Calculated properties

[LAK] BaSr2O3 in Immm, No. 71, Ca substituting for Ba, 20% Ca-doped: calculated largest energy gap near the Fermi level = 3.220 eV, calculated HOMO-LUMO energy gap ΔEHL = 3.220 eV
[DFT (r2SCAN)] K8Au4P2BiSb in Imm2, No. 44: E_f = -0.58 eV atom⁻¹
[MACE-MPA-0+D3(BJ) (machine-learned potential)] AlIn2Si3C3N3 in P31m: atomic volume = 11.7 Å³/atom
[mBEEF] W2Ru3Ir3 in P-6m2, No. 187: density of states N(E) averaged over approximately EF ± 0.4 eV = 0.523 states/eV per atom
[DFT (r2SCAN)] TaW4Mo in P-3m1, No. 164, neutral vacancy on the W sublattice (next to 3 Ta and 5 W), 36-atom supercell: average outward displacement of the defect's nearest neighbors = -0.045 Å, greatest distance moved by any host atom = 0.106 Å
[DFT (PBEsol)] (11-20) KBiSTe surface in R3m, No. 160, slab thickness = 4.3 Å: ionization energy = 4.51 eV
[DFT (PBEsol)] Ta2Ru5Al3 in P-1, No. 2, neutral vacancy on the Ru sublattice (site 2 of 3), 30-atom supercell: density of states N(E) averaged over approximately EF ± 0.4 eV = 0.444 states/eV per atom
[MACE-MPA-0+D3(BJ) (machine-learned potential)] InGa7TeSe7 in P3m1, No. 156, neutral vacancy on the Se sublattice (site 6 of 7), 48-atom cell, chemical potentials of the pure elements (remark: doubtful): E_f = 2.95 eV
[DFT (r2SCAN)] (110) AgCu5 surface in P4/mmm, No. 123, slab thickness = 7.5 Å: WF = 4.51 eV
[DFT (r2SCAN)] Hf2Au2In in P4_2/mnm, No. 136, Tl substituting for In, 1 of 8 replaced: unit-cell parameter a = 7.557 Å, lattice constant c = 6.976 Å, average distance from the impurity site to the 14 nearest atoms = 3.256 Å, ΔV/V (per-atom volumes) = 0.190 %
[hybrid DFT (HSE06)] Ba2RuAlO6 in Fm-3m (remark: not the ground state): G_VRH = 102.3 GPa, E_VRH = 257.3 GPa, C11 = 264.9 GPa, C12 = 132.6 GPa, C44 = 137.1 GPa, largest local spin magnetic moment μ_spin = 1.768 μ_B
[hybrid DFT (HSE06)] CsRb2Ag3BiSb in R3m, No. 160: E_f = -0.38 eV atom⁻¹
[DFT (r2SCAN)] SnSi7C2 in Cm, neutral Si vacancy (site 6 of 7), 30-atom cell, from the pure elements: E_f = 2.76 eV
[hybrid DFT (HSE06)] (110) Rh5Pt3 surface in P4/mmm, No. 123, slab thickness = 3.8 Å: density of states N(E) averaged over approximately EF ± 0.2 eV = 0.995 states/eV per atom
[PET-OMat-S (machine-learned potential)] PtNiAl3 in P3m1, Ir substituting for Pt, 1 in 6: ΔE_sub = 0.38 eV
[SevenNet-0 (machine-learned potential)] ordered TaW0.75Mo0.25 in Pmmm, No. 47, Hf substituting for Ta (next to 4 Mo and 4 W), 1 of 16 replaced: ΔE_sub = 0.25 eV
[optB86b-vdW] (100) MgLaIrSi2 surface in I-4m2, No. 119, slab thickness = 6.2 Å: density of states N(E) averaged over approximately EF ± 0.2 eV = 0.613 states/eV per atom
[DFT (r2SCAN)] (100) LaTiIr2Ga surface in I-4m2, No. 119, slab thickness = 4.1 Å: surface formation energy = 1.53 J/m^2
[TASK] (11-20) Pb4SnSSe4 surface in R3m, No. 160, slab thickness = 6.4 Å: calculated band gap = 1.21 eV
[r²SCAN+rVV10] (010) CaNi2In2 surface in C2/m, No. 12, slab thickness = 8.0 Å: density of states N(E) averaged over approximately EF ± 0.2 eV = 0.655 states/eV per atom
[DFT (PBEsol)] BaAuAl2Ge in I4mm, No. 107, Sb substituting for Ge, 1 of 5 replaced: ΔE_sub = -0.07 eV
[hybrid DFT (HSE06)] La4AgZn2Al in R-3m, No. 166, Si substituting for Al, 1 of 4 replaced: density of states N(E) averaged over approximately EF ± 0.4 eV = 0.771 states/eV per atom
[r²SCAN+SOC] Sc3Rh4Ga in R-3m, Cu substituting for Rh (8-fold site), 1 in 16: ΔE_sub = 1.84 eV
[DFT (PBEsol)] ScRhAu2 in P4/mmm, neutral Sc vacancy, 32-atom cell, from the pure elements: E_f = 4.05 eV